First-principles data

| crystal | space group | system | theory | result |
|---|---|---|---|---|
| InGaO₃ | R3̄ | carriers: electrons | PBEsol, with HSE06's band energies | acoustic-phonon resistivity share ρac/ρ for electrons (nearest 5%) 0.00 %; HSE06 electron DOS effective mass 0.23 m0 |
| CaSnN₂ | R3̄m | carriers: electrons | PBEsol, with HSE06's band energies | acoustic-phonon resistivity share ρac/ρ for electrons (nearest 5%) 5 %; HSE06 electron DOS effective mass 0.21 m0 |
| Ag₂AlBSe₄ | I4̄ | - | PBEsol, with HSE06's band energies | acoustic-phonon resistivity share ρac/ρ for electrons (nearest 5%) 10 %; τm (electrons) 63 fs; μn from full matrix elements, maximum over axes 740 cm2/V·s; thermopower magnitude at an electron density of 10¹⁸ cm⁻³ from the same model 250 μV K⁻¹; HSE06 electron DOS effective mass 0.17 m0; basal-plane electron mobility (tetragonal, trigonal or hexagonal crystal) 590 cm2/V·s |
| GaAlSb₂ | P4̄m2 | carriers: electrons | PBEsol, with HSE06's band energies | acoustic-phonon resistivity share ρac/ρ for electrons (nearest 5%) 25 %; HSE06 electron DOS effective mass 0.39 m0 |
| BSe | P3̄m1 | carriers: electrons | PBEsol, with HSE06's band energies | acoustic-phonon resistivity share ρac/ρ for electrons (nearest 5%) 45 %; HSE06 electron DOS effective mass 1.51 m0 |
| 2H-MoSe₂ | - | - | PBEsol, with HSE06's band energies | acoustic-phonon resistivity share ρac/ρ for electrons (nearest 5%) 15 %; τm (electrons) 53 fs; μn from full matrix elements, maximum over axes 170 cm2/V·s; thermopower magnitude at an electron density of 10¹⁸ cm⁻³ from the same model 510 μV K⁻¹; HSE06 electron DOS effective mass 2.01 m0; basal-plane electron mobility (tetragonal, trigonal or hexagonal crystal) 150 cm2/V·s |
| ErTeI | Pmmn | - | PBEsol, with HSE06's band energies | acoustic-phonon resistivity share ρac/ρ for electrons (nearest 5%) 5 %; τm (electrons) 8 fs; μn from full matrix elements, maximum over axes 27 cm2/V·s; thermopower magnitude at an electron density of 10¹⁸ cm⁻³ from the same model 510 μV K⁻¹; HSE06 electron DOS effective mass 1.21 m0; weighted electron mobility μ(m*_DOS/me)^(3/2) 29 cm2/V·s |